crystal  space group  case  method  remark  result
AgCuNiSn(010) surface  Ama2  film thickness 13.4 Å  WC  -  electronic DOS in a window of about ±0.2 eV centered on the Fermi energy 0.504 states/eV per atom
WIrCo₂(110) surface  Cmcm  film thickness 9.1 Å  r²SCAN+rVV10  -  electronic DOS in a window of about ±0.2 eV centered on the Fermi energy 0.661 states/eV per atom; near-E_F spin polarization -9.62 %; maximum local spin moment 1.533 μB
HfCo6Zn5  Cmmm  (010) surface, 18.2 Å film  r2SCAN meta-GGA  doubtful: the cells may be in different spin or electronic states, so their differences needn't come from the stated change  electronic DOS in a window of about ±0.2 eV centered on the Fermi energy 0.772 states/eV per atom
L21 ErAg₂In  -  -  HSEsol  -  electronic DOS in a window of about ±0.2 eV centered on the Fermi energy 0.279 states/eV per atom; near-E_F spin polarization -4.31 %; maximum local spin moment 3.041 μB